Computed values

r2SCAN+rVV10 gives a surface Al atom (bonded to 3 N, and to F of the adsorbate; 4.4 Å below the adsorbate-free surface's top heavy atom) beside reacted CF2 (split into C (on Al and N) and 2 × F (on Al)) on AlN(0001), with three F for every four top Al atoms (coverage 1.00 per nm²) (remark: the slab has an unscreened polarization field; other products may be lower) an aluminum–nitrogen bond length of 1.85 Å and a bond length between surface Al and adsorbate F of 1.81 Å.